DFT results

[DFT-r2SCAN] tetragonal RhMo2V3 (space group P4/mmm), (1 1 0) face, film 6.4 angstroms in thickness: vacuum work function = 4.71 eV
[DFT-HSE06] hexagonal InZnCa (space group P-62m), (10-10) face, film 18.8 angstroms in thickness (remark: doubtful): vacuum work function = 3.01 eV
[HSEsol] orthorhombic MgCaBa3 (space group Cmcm), (0 0 1) face, film 6.2 angstroms in thickness: vacuum work function = 2.44 eV
[vdW-DF-C09] tetragonal Al2NiTa (space group P4/mmm), (1 1 0) face, film 6.0 angstroms in thickness: vacuum work function = 4.34 eV
[r2SCAN+SOC] tetragonal GaAu2BaSi (space group P4/nmm), (1 0 0) face, film 9.1 angstroms in thickness: vacuum work function = 3.61 eV
[HISS] cubic SnIn3 (space group Pm-3m), (1 1 1) face, film 5.4 angstroms in thickness (remark: doubtful): vacuum work function = 4.16 eV
[mBEEF] RuTa, (010)-oriented film, t ≈ 10 Å, outermost Ru atoms replaced with Ni: vacuum work function = 4.98 eV
[N12] ScY4Sb5, (100)-oriented film, approx. thickness: 14 Å, orientation: {310} (parent cubic basis): vacuum work function = 3.79 eV
[DFT-PBEsol] trigonal GaIr3Sc2 (space group P-3m1), (10-10) face, film 7.6 angstroms in thickness: vacuum work function = 4.10 eV
[DFT-r2SCAN] AlAu2, (110)-oriented film, approximately 10 Å thick: vacuum work function = 4.63 eV
[rMS-RPBEl] monoclinic Mg2B (space group C2/m), (1 0 0) face, film 10.8 angstroms in thickness: vacuum work function = 3.37 eV
[HSE03] tetragonal trinickel silicide (Ni3Si) (space group I4/mmm), (1 0 0) face, film 7.0 angstroms in thickness: vacuum work function = 4.74 eV
[DFT (LDA)] AgLa2Si, (010)-oriented film, ca. 9 Å thick, in the ordered crystal's own setting, outermost Ag sites occupied by Au: vacuum work function = 3.17 eV
[WC] tetragonal BiSn2Ga2 (space group I4/mmm), (1 0 0) face, film 7.7 angstroms in thickness: vacuum work function = 4.00 eV
[TM] Pt3Se4Te2, In_Pt defect (next to 3 Se and 3 Te) in a sheet, substitution level 1/9 (remark: doubtful): vacuum work function = 5.03 eV
[MS-PBEl] orthorhombic iron monoaluminide (FeAl) (space group Imma), (0 0 1) face, film 16.3 angstroms in thickness: vacuum work function = 4.34 eV
[BLYP] Al2RhNb, (110)-oriented film, ca. 8 Å thick, in the ordered crystal's own setting, outermost Al sites occupied by Co: vacuum work function = 3.81 eV
[r2SCAN+rVV10] trigonal CoRh2 (space group P-3m1), (10-10) face, film 6.8 angstroms in thickness: vacuum work function = 4.76 eV
[DFT (LDA)] monoclinic Sn3Zr2S5Se5 (space group Cm), freestanding sheet, 2 ML: vacuum work function = 6.23 eV
[r2SCAN+SOC] Au3Cu2Ge (space group P4/mmm), (110) surface, 8.8 Å film: vacuum work function = 4.95 eV
[DFT-r2SCAN] Y3Ni2Si2 (space group Immm), (100) surface, 10.0 Å film: vacuum work function = 3.64 eV
[DFT-HSE06] trigonal InAg4Au (space group P3m1), (11-20) face, film 8.9 angstroms in thickness: vacuum work function = 4.08 eV
[DFT-HSE06] tetragonal ZnMg5 (space group P4/mmm), (1 1 0) face, film 4.5 angstroms in thickness: vacuum work function = 3.59 eV
[DFT (LDA)] Sc3Zn4Si2 (space group P-62m), (10-10) surface, 22.2 Å film: vacuum work function = 3.21 eV